| compound | space group | case | theory | result |
|---|---|---|---|---|
| Cu₂MgSnSe₄ | I4̄2m | temperature: 300 | r2SCAN meta-GGA | largest eigenvalue of κ_lat (r2SCAN, phonon BTE, T = 300 K) 5.15 W/(m·K); Tr(κL)/3 of the isotopically pure material at room temperature (BTE, r2SCAN functional) 4.96 W/(m·K); four-phonon (4ph) share of scattering among the phonons responsible for heat transport at room temperature from the Peierls–Boltzmann equation in r2SCAN 20.0 %; Λ50 at room temperature (phonon BTE, r2SCAN) 177.7 nm; aa component of the lattice thermal conductivity tensor at room temperature (BTE with r2SCAN force constants) 5.15 W/(m·K); lattice thermal conductivity along the b axis at room temperature (BTE, r2SCAN) 5.15 W/(m·K) |
| Pb₃SnTe₄ | R3m | - | r2SCAN+rVV10 | largest eigenvalue of κ_lat (r2SCAN, phonon BTE, T = 300 K) 1.58 W/(m·K) |
| Ag₂CdSiTeS₃ | Cm | - | r2SCAN meta-GGA | largest eigenvalue of κ_lat (r2SCAN, phonon BTE, T = 300 K) 0.67 W/(m·K) |
| Cu2CdGeTe2S2 | C2 | - | r2SCAN+rVV10 | largest eigenvalue of κ_lat (r2SCAN, phonon BTE, T = 300 K) 4.23 W/(m·K) |
| Lu2Mo4O15 | P21/c | - | r2SCAN meta-GGA | largest eigenvalue of κ_lat (r2SCAN, phonon BTE, T = 300 K) 1.37 W/(m·K) |
| NaMg₂F₅ | Cmcm | temperature: 300 | r2SCAN meta-GGA | largest eigenvalue of κ_lat (r2SCAN, phonon BTE, T = 300 K) 3.18 W/(m·K); Tr(κL)/3 of the isotopically pure material at room temperature (BTE, r2SCAN functional) 2.89 W/(m·K); four-phonon (4ph) share of scattering among the phonons responsible for heat transport at room temperature from the Peierls–Boltzmann equation in r2SCAN 21.7 %; Λ50 at room temperature (phonon BTE, r2SCAN) 6.2 nm; aa component of the lattice thermal conductivity tensor at room temperature (BTE with r2SCAN force constants) 3.18 W/(m·K); lattice thermal conductivity along the b axis at room temperature (BTE, r2SCAN) 2.70 W/(m·K) |
| ZnBeTe₂ | I4̄2d | temperature: 300, grain: 20 | r2SCAN+rVV10 | largest eigenvalue of κ_lat (r2SCAN, phonon BTE, T = 300 K) 17.18 W/(m·K); Tr(κL)/3 of the isotopically pure material at room temperature (BTE, r2SCAN functional) 17.74 W/(m·K); four-phonon (4ph) share of scattering among the phonons responsible for heat transport at room temperature from the Peierls–Boltzmann equation in r2SCAN 9.6 %; Λ50 at room temperature (phonon BTE, r2SCAN) 204.1 nm; aa component of the lattice thermal conductivity tensor at room temperature (BTE with r2SCAN force constants) 17.18 W/(m·K); lattice thermal conductivity along the b axis at room temperature (BTE, r2SCAN) 17.18 W/(m·K) |
| Sc2TeO6 | P321 | - | r2SCAN meta-GGA | largest eigenvalue of κ_lat (r2SCAN, phonon BTE, T = 300 K) 7.88 W/(m·K) |
| Hg(OH)F | P2₁2₁2₁ | - | r2SCAN meta-GGA | largest eigenvalue of κ_lat (r2SCAN, phonon BTE, T = 300 K) 4.04 W/(m·K) |
| Li₂ZnGeO₄ | Pc | - | r2SCAN+rVV10 | largest eigenvalue of κ_lat (r2SCAN, phonon BTE, T = 300 K) 15.65 W/(m·K) |
| rippite (KNbSi₂O₇) | - | - | r2SCAN meta-GGA | largest eigenvalue of κ_lat (r2SCAN, phonon BTE, T = 300 K) 2.25 W/(m·K) |
| Ga8O5(BO4)(BO3)3 | Cm | - | r2SCAN meta-GGA | largest eigenvalue of κ_lat (r2SCAN, phonon BTE, T = 300 K) 7.26 W/(m·K); r2SCAN gain in phonon thermal conductivity at room temperature with all elements monoisotopic 0.56 % |